Simulation summary

DFT-PBEsol run on Sr2SbTaO6 (C2/m), at 6 GPa finished: mean atomic volume = 13.6 Å³ per atom
rev-vdW-DF2 run on S3 Sb4 (R-3m, No. 166), under biaxial strain of +2% in the (0001) plane finished: mean atomic volume = 26.4 Å³ per atom